Simulation summary

crystal & symmetry & system & theory & remark & WF [eV] \\
\hline
(100) In₂GaTe₂Se surface & Imm2 & 8.4 Å film & DFT-r2SCAN & - & 4.65 \\
ScMnSi & P4/nmm & (100) surface, 7.5 Å film & DFT-HSE06 & doubtful & 3.68 \\
molybdenum monoboride (MoB) & I4₁/amd & (100) surface, 6.2 Å film & DFT-HSE06 & - & 4.29 \\
(110) Y₄Au₅In surface & P4/mmm & 5.0 Å film & DFT-PBEsol & - & 3.46 \\
(112̄0) SrLaCu₂Sb₂ surface & P3̄m1 & 6.6 Å film & DFT-r2SCAN & - & 3.29 \\
Pd2Au3In2 & - & (100) film, about 9 Å thick (on the ordered crystal's own axes), with Sn for the outermost Pd & mBEEF & - & 4.50 \\
(100) PtCu₃Zn surface & C2/m & 8.2 Å film & rMS-RPBEl & - & 4.13 \\
(110) WRu₂Al surface & P4/mmm & 4.2 Å film & DFT-PBEsol & doubtful & 4.90 \\